Simulation summary

BN [F-43m], B on N's site, charge +1, spin 1/2, about Cs symmetry, nucleus: B with 3 B at 1.60 to 1.73 Å, part of the defect and with the most spin by DD-PBE0 on HSE06 geometries (remark: the ground state is unsure) → ¹¹B Fermi contact term A$_{iso}$ 3.19 MHz, dipolar hyperfine coupling T of ¹¹B (A∥ = a$_{iso}$ + 2T) 36.8 MHz, Voronoi spin population of the atom 0.358 electrons